Computed values

r2SCAN+rVV10 predicts that acetylacetone (enol) adsorbed on amorphous HfO2 with 6.7 F per nm² (molecularly adsorbed at 0.84 per nm²) (remark: one small patch, and a learned potential made the glass; the surface is metastable, as it has a lower form) has a deformation energy of the surface of 0.26 eV, a deformation energy of the adsorbate of 0.12 eV, an interaction energy of the deformed adsorbate and surface of -2.09 eV and a nonlocal dispersion term of the adsorption energy of -0.53 eV.